Calculated properties

r2SCAN meta-GGA gives carbon-site fluorine complexed with silicon-site magnesium in 4H-silicon carbide (space group No. 186) (4H polytype, charge +1, Cs symmetry, atom: the defect's F, with 3 Si and 1 Mg as neighbours) (remark: may depend on the cell's size and k-points) an on-site force constant along the stiffest axis (all other atoms fixed) of 7.64 eV/Å², an intermediate principal value of the onsite force-constant tensor Φii (all other atoms clamped) of 4.08 eV/Å² and a self-force constant along the softest principal axis with the rest of the lattice frozen of 3.05 eV/Å².